HSE06@PBE predicts that cubic LaAgKCsCl6 in F-43m has a calculated bandgap energy of 5.28 eV.
PBEsol predicts that hexagonal Cu5Ca in P6/mmm ((11-20)-plane biaxial strain: -0.5%) has a calculated bandgap energy of 0.00 eV.
PBE gives rhombohedral Fe15Sm2Si2 in R-3m a cell volume per atom of 13.3 Å³ per atom.
PBE+D3(BJ) gives monoclinic ordered ZrW0.5Mo0.5S4 in Pm ((001)-plane biaxial strain: +2%) a unit-cell edge length a of 5.976 Å, a cell length b of 3.371 Å, a unit-cell parameter c of 11.82 Å, a D_calc of 5.095 g cm⁻³, a mean nearest-neighbor separation of 2.456 Å and a shortest Zr–neighbor distance in the first coordination shell of 2.533 Å.
PBE gives tetragonal AgCu2La2 in P4/mbm an E_form of -0.22 eV atom⁻¹.
PBE+U predicts that monoclinic Pt2EuB2 in C2/c has a maximum spin magnetic moment on a single atom of 6.680 Bohr magnetons.
PBEsol predicts that monoclinic ordered W0.5Mo0.5O3 in P2_1 (under +3.38% shear between [100] and [010]) has a mean nearest-neighbor separation of 1.786 Å and a shortest O–neighbor distance in the first coordination shell of 1.733 Å.
HSE06 gives rhombohedral LuRbSe2 in R-3m ([0001] axis strained uniaxially by +3%) a calculated bandgap energy of 2.85 eV.
GFN1-xTB (tight binding) predicts that Mo4S5Se3 in P3m1 (+2% biaxial strain in the (0001) plane) (remark: doubtful: it relaxed to a cell whose proportions differ from the given one's by over 8%) has a strain energy of 7.905 meV/atom and a ⟨σ∥⟩ (tension positive) of 3.265 GPa.
PBE gives tetragonal BiYNa in I4/mmm ((001)-plane biaxial strain: -4.5%) a lattice strain Δd/d0 of the (001) planes of 1.845 %.
PET-OMAD-S (machine-learned potential) gives AlB2-type NbB2 in P6/mmm ((0001)-plane biaxial strain: +2.4%) (remark: without LO-TO splitting) a top zone-centre optical mode of 701 cm⁻¹.
PBE+D3(BJ) predicts that tetragonal ScLuO2Br2 in P4mm ((001)-plane biaxial strain: -3.6%) has a low-frequency dielectric constant of 14.5.
PET-OMAD-S (machine-learned potential) predicts that trigonal TaZr5C4 in P3m1 has a cell volume per atom of 15.2 Å³ per atom.
PBEsol predicts that orthorhombic Zn2MgTe3 in Imm2 has a cell volume per atom of 29.7 Å³ per atom.
GFN1-xTB (tight binding) predicts that CuAu-ordered InGaP2 in P-4m2 has a Hill shear modulus of 32.94 GPa, a polycrystalline Young's modulus (Hill) of 85.77 GPa, a single-crystal elastic constant C11 of 122.8 GPa, a single-crystal elastic constant C12 of 36.37 GPa, a single-crystal elastic constant C13 of 57.21 GPa and a single-crystal elastic constant C33 of 102.8 GPa.
PBEsol gives Pb4HfZrSn2O12 in Amm2 (+0.5% biaxial strain in the (100) plane) a direction-averaged hole mass mh (harmonic mean) of 0.633 m_e, a strain energy of 0.559 meV/atom and a ⟨σ∥⟩ (tension positive) of 1.335 GPa.
PET-OMat-S+D3(BJ) (machine-learned potential) predicts that Mo2O3S3 in Cmm2 (remark: doubtful: it relaxed to a cell whose proportions differ from the given one's by over 8%) has a lowest optical phonon frequency at Γ (imaginary shown as negative) of -112.9 cm⁻¹.
PET-OMat-S (machine-learned potential) gives InLiTe in Pnma a lowest optical phonon frequency at Γ (imaginary shown as negative) of 30.55 cm⁻¹.
HSE06 gives Cd2SnGeO6 in R3 (on the lattice of Zn2SnGeO6) a calculated bandgap energy of 3.50 eV.
BLYP predicts that orthorhombic Hf3SiO8 in Pmm2 (lattice parameters set to Hf3TiO8 values) has an effective mass of electrons of 0.52 m_e.
Stillinger-Weber (force field) predicts that trigonal ordered Hg0.5Zn0.5S0.5Se0.5 in P3m1 ((0001)-plane biaxial strain: -0.8%) has a lowest optical phonon frequency at Γ (imaginary shown as negative) of 38.89 cm⁻¹.
PET-MAD-S 1.6 (machine-learned potential) gives trigonal AlBN2 in P3m1 ((0001)-plane biaxial strain: +2%) a cell volume per atom of 8.5 Å³ per atom.
PBE predicts that orthorhombic TaAlO4 in Cmmm has an E_form of -2.87 eV atom⁻¹.
In the lab, TiSrO3 (Pm-3m) shows a smallest direct gap of 3.75 eV (cubic perovskite). GW (G0W0 from PBE) predicts that cubic TiSrO3 in Pm-3m has a calculated Eg^dir of 3.560 eV.
HSE03 predicts that cubic PtZrSi in F-43m has a calculated Eg^dir of 2.297 eV.
PET-MAD-S 1.6 (machine-learned potential) gives SbAl2PAs2 in Cm a lowest optical phonon frequency at Γ (imaginary shown as negative) of 79.74 cm⁻¹.
Tersoff (force field) predicts that monoclinic ordered Ge0.25Si0.75 in P2/m ((100) plane strained biaxially by -2.4%, remaining dimensions unchanged) has a strain energy of 17.90 meV/atom and a ⟨σ∥⟩ (tension positive) of -6.087 GPa.
rev-vdW-DF2 predicts that hexagonal Al2NP in P-6m2 has a cell volume per atom of 16.6 Å³ per atom.
PBE predicts that tetragonal HfAl2BaO6 in P4/mmm (pressure: 2.5 GPa) (remark: doubtful) has a direction-averaged hole mass mh (harmonic mean) of 2.220 m_e.
MACE-MPA-0 (machine-learned potential) predicts that orthorhombic Ti2HfSr3O9 in Cmmm ((001) plane strained biaxially by +2%, remaining dimensions unchanged) has a strain energy of 12.25 meV/atom and a ⟨σ∥⟩ (tension positive) of 7.155 GPa.
PBE predicts that V2Ta Laves phase in Fd-3m ([001] axis strained uniaxially by +0.75%) (remark: doubtful: the average over energy may be far from the value at the Fermi level itself, and can even change the other way) has a density of electronic states g(E) within roughly 0.2 eV on either side of the Fermi level of 1.363 states/eV per atom.
HSE06 gives rhombohedral TiPbO3 in R3m a calculated bandgap energy of 3.27 eV.